Crystal & Symmetry & Case & Method & Remark & Substitution energy E$_{sub}$ [eV] \\
\hline
RbCrC$_2$O$_6$ & R-3 & silicon dopant on a carbon site, substitution level 1/8 & r2SCAN & - & -2.33 \\
V$_2$NAs & P6$_3$/mmc & tin dopant on a vanadium site, substitution level 1/16 & SG4 & - & 5.35 \\
Ta3Mo5 & P4/mmm & V substituting for Mo (next to 2 Mo and 6 Ta), 1 in 20 & PET-OMat-S (machine-learned potential) & - & 0.21 \\
Ti$_4$AuZn & P4/mmm & zirconium dopant on a titanium site (next to 8 Ti and 4 Zn), substitution level 1/16 & PET-OMAD-S (machine-learned potential) & - & 0.09 \\
PdSi2P3 & Imm2 & As substituting for P (next to 2 Pd and 2 Si), 1 in 15 & HSE06 & - & 0.25 \\
HfPd$_2$In & P4/mmm & lead dopant on an indium site, 1 in every 8, with +1.6% equibiaxial strain parallel to (001) in the ordered crystal's frame & MACE-MPA-0 (machine-learned potential) & - & 0.48 \\
CuO & P4$_2$/mmc & germanium dopant on an oxygen site, substitution level 1/16 & PBEsol & - & 2.63 \\
rhombohedral graphite (C) & R-3m & P substituting for C, 1 in 64 & HSE06 & doubtful: it includes the strain energy of another functional's geometry & 3.36 \\
Sc$_3$VO$_6$ & R-3 & hafnium dopant on a vanadium site (site 2 of 2), substitution level 1/4 & r2SCAN & doubtful: two programs disagree under PBEsol & -2.32 \\
Cd$_3$ZnS$_4$ & P-4m2 & mercury dopant on a cadmium site (site 2 of 2), substitution level 1/12 & HSE06 & - & 1.09 \\
Nb$_3$Au$_2$ & I4/mmm & vanadium dopant on a niobium site (next to 2 Au and 12 Nb), substitution level 1/15 & rev-vdW-DF2 & doubtful: it includes the strain energy of another functional's geometry & 0.34 \\
Hf$_3$ZrS$_7$Te & P3m1 & tantalum dopant on a zirconium site, substitution level 1/4 & LDA & doubtful: it includes the strain energy of another functional's geometry & 1.63 \\
Cu2CdSiS4 & Pmn21 & Au substituting for Si, 1 in 4 & optPBE-vdW & doubtful: it includes the strain energy of another functional's geometry & 3.24 \\
Pd12Ag3Ga & P4/mmm & Cu substituting for Ag (site 1 of 2), 1 in 6 & PET-OMat-S (machine-learned potential) & - & -0.08 \\
YSc$_4$AlN$_6$ & Pm & lead dopant on a scandium site (site 4 of 4), substitution level 1/16 & r²SCAN+rVV10 & doubtful: it includes the strain energy of another functional's geometry & 7.27 \\
wurtzite GaP & - & copper dopant on a gallium site, substitution level 1/18 & SevenNet-0 (machine-learned potential) & - & 1.51 \\